HSE06 on r2SCAN geometries predicts that an O atom (bonded to 2 Ga and 1 Zn at 1.82 to 1.94 Å) in amorphous InGaZnO4 of low density (5.53 g/cm³) (defect-free, quenched sample 8) (remark: such values missed their lab check; a learned potential made the glass) has a quadrupole coupling C_Q of ¹⁷O of 5.43 MHz.
HSE06 gives Zn_i in cuprite cuprous oxide (μ_i = μ_i(pure element) for every species) (remark: a lower state may be missing; the guest may have taken a host atom's site; not checked against measurements) a formation energy with Fermi level at valence band top (charge +2) of 1.11 eV.
rev-vdW-DF2//r2SCAN+rVV10 gives the reaction Al(CH3)3(g) → Al(CH3)2* + CH3* (dissociative adsorption; Al(CH3)2 goes to the N atom and CH3 to the Al atom) at two bonded surface atoms (bare Al and bare N) on clean AlN(10-10) surface (surface supercell of 1.23 nm²) (remark: not checked against measurements) an adsorption energy before reaction (negative if bound) of -2.71 eV and a reaction energy (from the separated reactants to the product) of -2.81 eV.
ωB97M-V//r2SCAN+rVV10 gives SiH3(NMe2) adsorbed on Si0.5Ge0.5(100), with OH on each dimer's Si and H on its Ge, on alternate sides of the row (intact molecule, surface coverage 0.82 nm^-2) (remark: not checked against measurements; one random arrangement of the alloy) an adsorption energy (negative if bound) of -0.69 eV.